DFT results

When N_{O} (next to 2 Al and 1 Si) in Al2Ga2O8Si in Cm (doped with 12.5% nitrogen) is calculated with DFT-r2SCAN, the net spin moment of the cell is 1 μB and the largest spin moment on one atom is 0.572 μB.

We ran DFT-PBE on neutral V_{Ge} in Ge3N8Si3 in P-6 (28-atom supercell) and found that its net spin moment of the cell is 3.955 μB and its largest spin moment on one atom is 0.322 μB.